Computed values

## ZrSi(010) (Cmcm) deposited on GeTe(100) (Fm-3m)
r2SCAN+rVV10 results
remark: this method failed a lab check: work of separation
W_sep: 0.900 J m⁻²

## Im-3m Na(100) on I-4 BPO4(100)
r2SCAN+rVV10 results
shortest nearest-neighbour distance across the interface: 2.24 Å
interface dipole Δ: -1.27 eV

## Fm-3m Pd(111) on R-3m Ba2PCl(0001)
r2SCAN+rVV10 results
shortest nearest-neighbour distance across the interface: 2.37 Å
interface dipole Δ: 1.37 eV

## Cmmm Nb5B6(010) on Cmcm NbB(010), fit 2
r2SCAN+rVV10 results
W_sep: 7.48 J m⁻²
shortest nearest-neighbour distance across the interface: 2.56 Å
contact potential: -0.0459 eV

## RbTbSe2(0001) (R-3m) deposited on Bi2Te2S(0001) (R-3m)
r2SCAN+rVV10 results
W_sep: 0.261 J m⁻²
shortest nearest-neighbour distance across the interface: 3.87 Å
interface dipole Δ: -2.19 eV

## P4mm BaTiO3(110) on P42/ncm AuBr(001)
r2SCAN+rVV10 results
W_sep: 0.267 J m⁻²
shortest nearest-neighbour distance across the interface: 3.09 Å
interface dipole Δ: 0.186 eV

## Sb2Te3/phosphorene vdW heterojunction
r2SCAN+rVV10 with HSE06 band edges results
electron barrier from phosphorene into Sb2Te3: -0.676 eV

## SrCu2O2(100) (I41/amd) deposited on Ta3N5(110) (Cmcm)
r2SCAN+rVV10 results
W_sep: 1.66 J m⁻²
shortest nearest-neighbour distance across the interface: 1.84 Å
interface dipole Δ: -1.52 eV

## P4mm BaTiO3(100) on I4mm Pb2ZrTiO6(110) [perovskite (100)]
r2SCAN+rVV10 with HSE06 band edges results
hole barrier from BaTiO3 into Pb2ZrTiO6: -0.565 eV

## Ga(010) on top of KCl(001) (rock salt type)
r2SCAN+rVV10 results
interfacial distance: 3.71 Å

## ScGe(111) (Cmcm)/RbLuO2(10-11) (R-3m)
r2SCAN+rVV10 with HSE06 band edges results
remark: this method failed a lab check: a barrier's change between two metals on one substrate
Schottky barrier height for electrons: 1.46 eV
Schottky barrier height for holes: 3.71 eV

## MoB(001) (I41/amd) deposited on SiGe(110) (F-43m)
r2SCAN+rVV10 results
remark: this method failed a lab check: work of separation
W_sep: 2.59 J m⁻²